- amorphous SiO₂ surface with an OH density of 4.1 nm⁻², reaction O-[C3H9Si]* + MoOF4 → O-MoOF3* + [C3H9Si]F at a full inhibitor layer of (dimethylamino)trimethylsilane (bound by SiMe3(NMe2) + H* → SiC3H9* + C2H7N; 2.8 per nm²), less one molecule per cell,, slab cell with a surface area of 1.45 nm²: ωB97M-V//r2SCAN+rVV10 (remark: not checked against measurements; one patch of a glass that a learned potential made; the slab has a lower form) transition-state energy (relative to the separated reactants) 0.71 eV, activation barrier (from the adsorbed state) 1.53 eV, reaction energy (from the separated reactants to the adsorbed products) -0.80 eV, reaction energy (from the separated reactants to the separated products) -0.45 eV